With MS2, we obtain for half-Heusler HfNiSn (F-43m) a computed E_g^dir of 1.133 eV.

With TASK, we obtain for copper zinc tin sulfide (Cu2ZnSnS4) (I-4) (-2.4% (001) biaxial strain) a computed E_g^dir of 0.937 eV.

With PBEsol, we obtain for yttrium aluminum nitride (YAlN2) (R-3m) a computed E_g^dir of 1.017 eV.

Calculations on GaAlBN3 (P3m1) with vdW-DF-C09 yield a computed E_g^dir of 3.465 eV.

With HSE06@PBE, we obtain for NaCsGeF6 (F-43m) a computed E_g^dir of 8.158 eV.

As measured, unstrained InP (F-43m) has a band gap of 1.35 eV (300 K). With GW (G₀W₀@PBE), we obtain for zinc-blende InP (F-43m) (-1.5% (001) biaxial strain) a computed E_g^dir of 0.963 eV.

With PBE, we obtain for Sr2HfSnO6 (I4/m) a computed E_g^dir of 4.294 eV.

With HSE06@PBE, we obtain for a freestanding sheet of ordered W0.5Mo0.5Se2 (biaxial strain ε_∥ = +3%) a computed E_g^dir of 1.600 eV.

Calculations on TiGeC2 (P63mc) with PBEsol yield a computed E_g^dir of 1.331 eV.

With HSE06, we obtain for In2AlP3 (P3m1) (+1.6% uniaxial strain along [0001]) a computed E_g^dir of 1.770 eV.

Calculations on ordered Sn0.5Ge0.5N (Ima2) (+3% (010) biaxial strain, out-of-plane dimension fixed) with PBE0@PBE yield a computed E_g^dir of 2.972 eV.

With PBEsol, we obtain for a freestanding sheet of BiOBr a computed E_g^dir of 2.951 eV.

With PBE, we obtain for lutetium niobium oxide (LuNbO4) (P-4m2) a computed E_g^dir of 1.910 eV.

Experiment gives unstrained SnO2 (rutile, P42/mnm) a band gap of 3.5 eV. Calculations on rutile SnO2 (P42/mnm) (+1.5% uniaxial strain along [001], other dimensions held) with HSE06@PBE yield a computed E_g^dir of 2.125 eV.

With HSE06@PBE, we obtain for ordered Zn2Ge0.5Si0.5O4 (I-4) (uniaxial strain ∥ [001]: +1.5%) a computed E_g^dir of 4.330 eV.

Calculations on ordered Zr0.25Ti0.75O2 (C2/m) (under 12 GPa) with GW (G₀W₀@PBE) yield a computed E_g^dir of 3.833 eV.

With PBE+D3(BJ), we obtain for anti-Ruddlesden-Popper Ba4Sb2O (I4/mmm) (+1.5% uniaxial strain along [110]) a computed E_g^dir of 0.917 eV.

With optB88-vdW, we obtain for ordered Al0.625In0.375P0.25As0.25Sb0.5 (Cm) (+1.6% (010) biaxial strain, out-of-plane dimension fixed) a computed E_g^dir of 0.319 eV.

Experiment gives unstrained LiNbO3 (R3c) a smallest direct gap of 4.0 eV (single crystal, 298 K, direct transition). With LDA, we obtain for paraelectric LiNbO3 (R-3c) (-3% biaxial strain in the (0001) plane) a computed E_g^dir of 2.776 eV.

With PBE, we obtain for a sheet of O3Br a computed E_g^dir of 0.974 eV.

Measurements on unstrained SiC (cubic, F-43m) find a smallest direct gap of 6.0 eV (300 K). Calculations on 2H-SiC (P63mc) (uniaxial strain ∥ [1-100]: -3%, transverse dimensions constant) with PBEsol+D3 yield a computed E_g^dir of 3.931 eV.

Calculations on lithium hafnium molybdenum oxide (Li2HfMoO6) (C2) (-2.4% (010) biaxial strain, out-of-plane dimension fixed) with PBE0@PBE yield a computed E_g^dir of 5.171 eV.

Calculations on AlGaS2Te (Imm2) with PBEsol yield a computed E_g^dir of 2.002 eV.

Calculations on InBN2 (P-62m) with rSCAN yield a computed E_g^dir of 1.493 eV.